Computed values

Formula & Functional & Energy relative to the starting structure [eV] \\
\hline
Si: the Si(001) surface with 1 Cl, 1 Ge and 3 H added, structure 33896d & PBEsol & -0.54 \\